Computed values

Y6Ge3SeS2 [C2/m] was studied in PBEsol, where its mean density of states in a window of roughly ±0.4 eV centred on E_F equals 0.305 states/eV per atom, its G_VRH equals 43.39 GPa, its Hill-averaged Young's modulus equals 109.5 GPa, its highest Γ-point phonon frequency of the simulation cell equals 240.9 cm⁻¹, its Y2GeSe–Y2GeS mixing energy (R-3m endmembers as reference) equals 3.997 meV/atom and its ν_H equals 0.262. Within r2SCAN+rVV10, Tl3InF4 [I4mm] is found to have a direction-averaged hole mass m_h (harmonic mean) of 1.628 m_e and a highest Γ-point phonon frequency of the simulation cell of 302.3 cm⁻¹. Within r2SCAN, RbKZn2P2 [P-3m1] (remark: doubtful) is found to have a CBM effective mass of 0.18 m_e. Within mBEEF, cassiterite (SnO2) (+3.6% uniaxial strain along [001]) is found to have an elastic strain energy of 15.55 meV/atom and an axial stress under uniaxial loading (tensile positive) of 11.92 GPa. Within SevenNet-0 (machine-learned potential), InNi2Zn [Pmm2] (on the lattice of ZnPt2In) (remark: without LO-TO splitting) is found to have a highest Γ-point phonon frequency of 151 cm⁻¹. MgHgSi2As4 [I-4] was studied in HSE06, where its cell volume per atom equals 24 A^3/atom. Within r2SCAN+D3(BJ), VSTe [R-3m] (remark: doubtful) is found to have a net magnetic moment μ of 0.5 μ_B/atom. GaLa3C [Pm-3m] was studied in PET-OMat-S (machine-learned potential), where its frequency of the lowest Γ-point optical mode (negative values denote imaginary frequencies) equals -135.4 cm⁻¹. Ru2Ta [P6_3/mmc] was studied in HISS+SOC, where its cell volume per atom equals 15 A^3/atom. ErBa2SbO6 [Fm-3m] was studied in WC, where its net magnetic moment μ equals 0.3 μ_B/atom. Within WC, Cs4Mg2Cd2As3P [Fmm2] (remark: doubtful: it includes the strain energy of another functional's geometry) is found to have a formation energy per atom of -0.7 eV per atom. Cr3PtN [Pm-3m] was studied in SevenNet-0 (machine-learned potential) (remark: not the ground state), where its frequency of the lowest Γ-point optical mode (negative values denote imaginary frequencies) equals 86.33 cm⁻¹. Within PBEsol, Al2InPAs2 [I-4m2] is found to have a cell volume per atom of 24 A^3/atom. Within MN12-SX, MoSrSe4 [I4_1/a] is found to have a computed energy band gap of 1.1 eV. Within r2SCANh, SnIn2TeO8 [Cmmm] is found to have a computed lowest direct band-gap energy E_dir of 2.382 eV. RbClF2 [R-3m] was studied in r2SCAN, where its CBM effective mass equals 1.47 m_e. CaPdCoP2 [F222] was studied in HSE06, where its computed energy band gap equals 0.0 eV. Ca3CdO4 [Pm-3m] was studied in LDA, where its CBM effective mass equals 0.23 m_e. Within Stillinger-Weber (force field), CdHg3ZnSe5 [Imm2] is found to have a cell volume per atom of 27 A^3/atom. SnNa2F6 [P-31m] was studied in HSE06, where its computed lowest direct band-gap energy E_dir equals 7.785 eV. CaSb2S3O [Cm] was studied in r2SCAN, where its formation energy per atom equals -1.1 eV per atom. Hf2Rh6C [Fm-3m] was studied in AM05, where its mean density of states in a window of roughly ±0.2 eV centred on E_F equals 0.669 states/eV per atom. ZnLiCl3 [Cmc2_1] was studied in LDA, where its frequency of the lowest Γ-point optical mode (negative values denote imaginary frequencies) equals 50.21 cm⁻¹. Within evGW0@r2SCAN, Rb2SeBr4 [I4/mmm] (-1% biaxial strain in the (110) plane) is found to have a computed lowest direct band-gap energy E_dir of 4.516 eV.